Simulation summary

Si dangling bond back-bonded to two O atoms and one Si atom near the SiO2/Si0.75Ge0.25(110) interface (Si0.75Ge0.25 strained to Si), 1.4 Å into the amorphous SiO2 from interface 1, total charge 0, reaction: Si-Cl + H2O → Si-OH + HCl by HSE06 (remark: one path at one site in one model; not checked against measurements) → E(initial) w.r.t. isolated passivated site (q = 0) + gas-phase H2O -0.06 eV, EFS relative to isolated neutral passivated site + H2O(g) -0.06 eV
a Si dangling bond (backed by three O) near the interface of SiO2 on Si(001) (model 2), 2.6 Å into the amorphous SiO2 from interface 1, total charge 0, reaction: Si-Cl + H2O → Si-OH + HCl by HISS (remark: one path at one site in one model; not checked against measurements) → E(initial) w.r.t. isolated passivated site (q = 0) + gas-phase H2O -0.13 eV, transition state (TS) energy with the non-interacting neutral passivated defect and H2O gas molecule as the reference 0.95 eV, EFS relative to isolated neutral passivated site + H2O(g) -0.51 eV